* Sr4PdPt [I4_1/amd]: DFT-r2SCAN Pd 4d electron count per atom (filled states) 9.8, centre of gravity of the occupied Pd 4d states with respect to the Fermi energy -2.81 eV, Pt 5d electron count per atom (filled states) 9.6, centre of gravity of the occupied Pt 5d states with respect to the Fermi energy -2.91 eV
* Zr6PtO [P-1]: DFT-r2SCAN Zr 4d electron count per atom (filled states) 3.0, centre of gravity of the occupied Zr 4d states with respect to the Fermi energy -1.80 eV, Pt 5d electron count per atom (filled states) 8.8, centre of gravity of the occupied Pt 5d states with respect to the Fermi energy -4.16 eV, O 2p electron count per atom (filled states) 4.8, centre of gravity of the occupied O 2p states with respect to the Fermi energy -7.19 eV
* Ac6AsP5 [C2/m]: r2SCAN+rVV10 Ac 6d electron count per atom (filled states) 1.9, Ac 5f electron count per atom (filled states) 0.4, occupied Ac 5f band centre relative to the VBM -2.16 eV, As 4s electron count per atom (filled states) 1.5, occupied As 4s band centre relative to the VBM -9.17 eV, As 4p electron count per atom (filled states) 3.8
* Y2Ni3AuSn4 [P-4m2]: DFT-r2SCAN Sn 5s electron count per atom (filled states) 1.4, centre of gravity of the occupied Sn 5s states with respect to the Fermi energy -8.08 eV, Sn 5p electron count per atom (filled states) 3.0, centre of gravity of the occupied Sn 5p states with respect to the Fermi energy -3.38 eV
* Cu3Ag [C2/c]: DFT-r2SCAN Cu 3d electron count per atom (filled states) 9.8, centre of gravity of the occupied Cu 3d states with respect to the Fermi energy -2.78 eV, Ag 4d electron count per atom (filled states) 9.8, centre of gravity of the occupied Ag 4d states with respect to the Fermi energy -5.39 eV
* Pd3Bi2S2 [C2/m]: DFT-r2SCAN S 3p electron count per atom (filled states) 4.5, centre of gravity of the occupied S 3p states with respect to the Fermi energy -3.96 eV
* C14H11IN2S [P-1]: r2SCAN+rVV10 C 2p electron count per atom (filled states) 2.8, occupied C 2p band centre relative to the VBM -5.16 eV, H 1s electron count per atom (filled states) 0.7, occupied H 1s band centre relative to the VBM -6.00 eV, N 2p electron count per atom (filled states) 3.3, occupied N 2p band centre relative to the VBM -5.01 eV
* RbCu2IBr2 [P2_1/m]: r2SCAN+rVV10 Br 4p electron count per atom (filled states) 5.6, occupied Br 4p band centre relative to the VBM -3.00 eV
* Ga2Al2Sn [P4/mbm]: DFT-r2SCAN Ga 4s electron count per atom (filled states) 1.2, centre of gravity of the occupied Ga 4s states with respect to the Fermi energy -5.50 eV, Ga 4p electron count per atom (filled states) 2.0, centre of gravity of the occupied Ga 4p states with respect to the Fermi energy -4.22 eV, Al 3p electron count per atom (filled states) 1.9, centre of gravity of the occupied Al 3p states with respect to the Fermi energy -4.58 eV
* La2Pt6As [C2/m]: DFT-r2SCAN As 4s electron count per atom (filled states) 1.5, centre of gravity of the occupied As 4s states with respect to the Fermi energy -12.38 eV, As 4p electron count per atom (filled states) 3.4, centre of gravity of the occupied As 4p states with respect to the Fermi energy -5.11 eV
* Hf2Rh3In [P-3m1]: DFT-r2SCAN In 5p electron count per atom (filled states) 2.3, centre of gravity of the occupied In 5p states with respect to the Fermi energy -3.69 eV
* C6H20Cl4N4 [C2/m]: r2SCAN+rVV10 C 2p electron count per atom (filled states) 2.8, occupied C 2p band centre relative to the VBM -5.00 eV, H 1s electron count per atom (filled states) 0.5, occupied H 1s band centre relative to the VBM -6.17 eV, N 2p electron count per atom (filled states) 3.9, occupied N 2p band centre relative to the VBM -7.35 eV
* KMg2ReN4 [Pmn2_1]: DFT-r2SCAN K 3p electron count per atom (filled states) 6.0, occupied K 3p band centre relative to the VBM -12.20 eV, Re 5d electron count per atom (filled states) 4.2, occupied Re 5d band centre relative to the VBM -4.19 eV, N 2p electron count per atom (filled states) 4.4, occupied N 2p band centre relative to the VBM -2.17 eV
* In3Ga2Sn3 [P-1]: DFT-r2SCAN In 5s electron count per atom (filled states) 1.3, centre of gravity of the occupied In 5s states with respect to the Fermi energy -4.65 eV, In 5p electron count per atom (filled states) 1.7, centre of gravity of the occupied In 5p states with respect to the Fermi energy -3.73 eV, Ga 4s electron count per atom (filled states) 1.2, centre of gravity of the occupied Ga 4s states with respect to the Fermi energy -5.74 eV
* Au2Sn [I4/mmm]: DFT-r2SCAN Au 5d electron count per atom (filled states) 9.7, centre of gravity of the occupied Au 5d states with respect to the Fermi energy -4.70 eV, Sn 5s electron count per atom (filled states) 1.7, centre of gravity of the occupied Sn 5s states with respect to the Fermi energy -7.22 eV, Sn 5p electron count per atom (filled states) 2.7, centre of gravity of the occupied Sn 5p states with respect to the Fermi energy -4.09 eV
* MgAg7Ga2Sn2 [Cmmm]: DFT-r2SCAN Sn 5s electron count per atom (filled states) 1.5, centre of gravity of the occupied Sn 5s states with respect to the Fermi energy -7.22 eV, Sn 5p electron count per atom (filled states) 2.8, centre of gravity of the occupied Sn 5p states with respect to the Fermi energy -3.38 eV
* CeCuGa3 [I4mm]: DFT-r2SCAN Ce 5d electron count per atom (filled states) 2.3, centre of gravity of the occupied Ce 5d states with respect to the Fermi energy -2.46 eV, Ce 4f electron count per atom (filled states) 1.1, centre of gravity of the occupied Ce 4f states with respect to the Fermi energy -0.35 eV, Cu 3d electron count per atom (filled states) 9.6, centre of gravity of the occupied Cu 3d states with respect to the Fermi energy -3.60 eV
* PbTa3(PO4)6 [R3]: DFT-r2SCAN Pb 6s electron count per atom (filled states) 1.4, occupied Pb 6s band centre relative to the VBM -5.89 eV, Pb 6p electron count per atom (filled states) 0.9, occupied Pb 6p band centre relative to the VBM -5.94 eV, Ta 5d electron count per atom (filled states) 2.3, occupied Ta 5d band centre relative to the VBM -6.48 eV
* TlCu2O2 [Imma]: r2SCAN+U Tl 6s electron count per atom (filled states) 1.7, occupied Tl 6s band centre relative to the VBM -4.35 eV, Tl 6p electron count per atom (filled states) 0.9, occupied Tl 6p band centre relative to the VBM -3.52 eV, Cu 3d electron count per atom (filled states) 9.4, occupied Cu 3d band centre relative to the VBM -3.35 eV
* TaVIr2 [P4/mmm]: DFT-r2SCAN Ta 5d electron count per atom (filled states) 4.0, centre of gravity of the occupied Ta 5d states with respect to the Fermi energy -2.93 eV, V 3d electron count per atom (filled states) 3.8, centre of gravity of the occupied V 3d states with respect to the Fermi energy -2.52 eV, Ir 5d electron count per atom (filled states) 7.9, centre of gravity of the occupied Ir 5d states with respect to the Fermi energy -3.61 eV
* Pb2CoTeO6 [R-3]: r2SCAN+U Te 5s electron count per atom (filled states) 0.7, occupied Te 5s band centre relative to the VBM -9.91 eV, Te 5p electron count per atom (filled states) 1.2, occupied Te 5p band centre relative to the VBM -5.94 eV, O 2p electron count per atom (filled states) 5.0, occupied O 2p band centre relative to the VBM -2.74 eV
* Ta3Ru4Ga [P4/mmm]: DFT-r2SCAN Ta 5d electron count per atom (filled states) 3.7, centre of gravity of the occupied Ta 5d states with respect to the Fermi energy -3.59 eV, Ru 4d electron count per atom (filled states) 7.3, centre of gravity of the occupied Ru 4d states with respect to the Fermi energy -3.40 eV, Ga 4s electron count per atom (filled states) 1.1, centre of gravity of the occupied Ga 4s states with respect to the Fermi energy -8.09 eV
* Ba3Ga2Sn7 [P2/m]: DFT-r2SCAN Ba 5p electron count per atom (filled states) 6.0, centre of gravity of the occupied Ba 5p states with respect to the Fermi energy -14.03 eV, Ga 4s electron count per atom (filled states) 1.2, centre of gravity of the occupied Ga 4s states with respect to the Fermi energy -6.90 eV, Ga 4p electron count per atom (filled states) 2.3, centre of gravity of the occupied Ga 4p states with respect to the Fermi energy -3.92 eV
* La6Co2Sb [Immm]: DFT-r2SCAN La 5d electron count per atom (filled states) 2.3, centre of gravity of the occupied La 5d states with respect to the Fermi energy -1.58 eV, La 4f electron count per atom (filled states) 0.2, centre of gravity of the occupied La 4f states with respect to the Fermi energy -1.28 eV, Co 3d electron count per atom (filled states) 7.9, centre of gravity of the occupied Co 3d states with respect to the Fermi energy -1.55 eV
* BaSrAu [C2/m]: r2SCAN+rVV10 Ba 5p electron count per atom (filled states) 6.0, centre of gravity of the occupied Ba 5p states with respect to the Fermi energy -14.48 eV, Au 5d electron count per atom (filled states) 9.9, centre of gravity of the occupied Au 5d states with respect to the Fermi energy -4.94 eV
* BaNiAuSn2 [P4/nmm]: DFT-r2SCAN Ba 5p electron count per atom (filled states) 6.0, centre of gravity of the occupied Ba 5p states with respect to the Fermi energy -13.30 eV, Ni 3d electron count per atom (filled states) 9.0, centre of gravity of the occupied Ni 3d states with respect to the Fermi energy -1.61 eV, Au 5d electron count per atom (filled states) 9.7, centre of gravity of the occupied Au 5d states with respect to the Fermi energy -4.59 eV
* Ba4Ag2In [R-3m]: DFT-r2SCAN In 5p electron count per atom (filled states) 3.3, centre of gravity of the occupied In 5p states with respect to the Fermi energy -0.75 eV
* Tl3PrNd2Se6 [C2/m]: r2SCAN+rVV10 Tl 6s electron count per atom (filled states) 1.9, occupied Tl 6s band centre relative to the VBM -4.80 eV, Tl 6p electron count per atom (filled states) 0.9, Pr 5d electron count per atom (filled states) 1.8, Nd 5d electron count per atom (filled states) 1.8, Se 4p electron count per atom (filled states) 4.6
* Hf6PdBi2 [P-62m]: DFT-r2SCAN Hf 5d electron count per atom (filled states) 3.1, centre of gravity of the occupied Hf 5d states with respect to the Fermi energy -1.95 eV, Pd 4d electron count per atom (filled states) 9.0, centre of gravity of the occupied Pd 4d states with respect to the Fermi energy -4.54 eV, Bi 6s electron count per atom (filled states) 1.5, centre of gravity of the occupied Bi 6s states with respect to the Fermi energy -12.14 eV
* Ni3Pt2 [I4/mmm]: DFT-r2SCAN Ni 3d electron count per atom (filled states) 8.8, centre of gravity of the occupied Ni 3d states with respect to the Fermi energy -2.18 eV, Pt 5d electron count per atom (filled states) 9.0, centre of gravity of the occupied Pt 5d states with respect to the Fermi energy -3.60 eV
* ZnScInTe3 [Pnma]: r2SCAN+rVV10 Zn 3d electron count per atom (filled states) 10, occupied Zn 3d band centre relative to the VBM -7.56 eV, Sc 3d electron count per atom (filled states) 1.7, occupied Sc 3d band centre relative to the VBM -2.55 eV, In 5s electron count per atom (filled states) 1.9, occupied In 5s band centre relative to the VBM -3.67 eV
* Rb2KBP2 [C2/c]: r2SCAN+rVV10 Rb 4p electron count per atom (filled states) 6.0, occupied Rb 4p band centre relative to the VBM -11.50 eV, K 3p electron count per atom (filled states) 6.0, occupied K 3p band centre relative to the VBM -14.56 eV, B 2p electron count per atom (filled states) 2.6, P 3p electron count per atom (filled states) 4.2